formula	symmetry	system	functional	remark	result
Ti2Ir2Co2ZnGa	P-4m2	W substituting for Ti (site 2 of 2), 1 in 8	r2SCAN	-	electronic density of states near the Fermi level (within about 0.4 eV) 0.347 states/eV per atom; spin polarisation of the electronic states near the Fermi level 60.95 %; total spin moment ms of the cell 6.38 μ_B; largest on-site spin moment 1.269 μ_B
ordered Sn0.375Si0.625	P-4m2, No. 115	neutral silicon vacancy defect (next to 2 Si and 2 Sn), 32-atom supercell, Sn-rich conditions	MS0	doubtful: it includes the strain energy of another functional's geometry	E_form 3.04 eV
Rb3BAs2	C2/c	-	r2SCAN	-	theoretical maximum bandgap in the neighbourhood of the Fermi energy 1.811 eV; theoretical HOMO-LUMO energy gap ΔEHL 1.811 eV
ordered Mg0.25Zn0.25Hg0.5S0.25Te0.75	Pm, No. 6	-	MACE-MPA-0 (machine-learned potential)	-	cell volume per atom 32.0 Å³ per atom
MgAu14Al	P4/mmm, No. 123	platinum substituting for gold (site 4 of 5), substituted fraction x = 1/28	r2SCAN+SOC	-	electronic density of states near the Fermi level (within about 0.4 eV) 0.321 states/eV per atom
ZrFeH	Pmma, No. 51	-	r2SCAN	-	average nearest-neighbour interatomic distance 1.941 angstrom; mean Zr–neighbor distance (4 nearest neighbors) 2.326 angstrom
Sc2Mn2CoAl	C2/m, No. 12	-	AM05	-	net magnetic moment μ 0.27 μ_B/atom
Zr3Rh2AuAl3	P-62m	(10-10) surface, 18.8 Å film	HSE06	-	electron work function 3.84 eV